Calculated properties

## aluminium nitride, Mg-for-Al substitution neighboring a Ca-for-Al substitution (Mg_Al–Ca_Al), charge -1, spin 1/2, about Cs symmetry, nucleus: Al with 4 N at 1.87 to 1.90 Å, 4.5 Å from the atom with the most spin, mean of 2 alike
DD-PBE0 on HSE06 geometries results
remark: rough, as it's sensitive to the k-mesh; the isotropic part lacks core polarization
²⁷Al isotropic hyperfine coupling constant: 3.55 MHz
b(²⁷Al) = (A_∥ − A_iso)/2: 1.45 MHz